tetragonal La4YCu5(110) surface [P4/mmm, #123], slab thickness = 10.0 Å by HSEsol (remark: doubtful: it includes the strain energy of another functional's geometry) => surface formation energy 0.92 J/m^2